We ran PBE on rhombohedral ordered Mg0.4Zn0.6O (R3m) (at 4 GPa) and found that its change in volume is -2.987 %.
When orthorhombic InGaPAs (Pmm2) (-1.5% biaxial strain in the (001) plane) is calculated with MACE-MPA-0+D3(BJ) (machine-learned potential), the volume is 24.1 Å³ per atom.